DFT results

r²SCAN+rVV10 run on half-Heusler BiCoZr, (111) slab, spin-restricted (remark: may be polar) finished: specific surface energy = 1.9 J m⁻²
r2SCAN run on CaMgCu4 in F-43m, (210) surface finished: specific surface energy = 1.2 J m⁻²
r2SCAN run on B4Ba4CaO28PdSi8 in No. 42, (001) slab (remark: may be polar) finished: specific surface energy = 1.2 J m⁻²
r²SCAN+rVV10 run on Bi4Nd5Te in No. 87, (310) slab finished: specific surface energy = 0.7 J m⁻²
PBEsol run on OSc6 in No. 162, (11-20) slab finished: specific surface energy = 1.3 J m⁻²
r2SCAN run on TiPtSi in Pnma, (100) surface finished: specific surface energy = 2.4 J m⁻²
r2SCAN run on CaSb2Se2F4 in I4/mmm, (101) surface (remark: perhaps lowered by a distortion) finished: specific surface energy = 0.2 J m⁻²
r2SCAN run on Ca2SiZn5 in No. 63, (132) slab finished: specific surface energy = 0.9 J m⁻²
PBEsol run on La2SbSn in No. 63, (131) slab finished: specific surface energy = 0.8 J m⁻²
r2SCAN run on Mo2Nb3Ru in No. 123, (210) slab finished: specific surface energy = 3.0 J m⁻²
r2SCAN run on Ce4Rh12Si in No. 229, (411) slab finished: specific surface energy = 1.9 J m⁻²
r²SCAN+rVV10 run on AuCa2N in No. 63, (150) slab finished: specific surface energy = 0.8 J m⁻²
r2SCAN run on Li3Ni4CrO8 in C2/m, (11-1) surface finished: specific surface energy = 1.0 J m⁻²
r2SCAN run on Al2Co2Si in No. 164, (0001) slab, spin-restricted finished: specific surface energy = 2.0 J m⁻²
r²SCAN+rVV10 run on Sc3Ni2Si3 in Cmcm, (010) surface, no spin finished: specific surface energy = 1.5 J m⁻²
r2SCAN run on Bi3MnNb12O36 in No. 1, (100) slab (remark: perhaps lowered by a distortion) finished: specific surface energy = 0.8 J m⁻²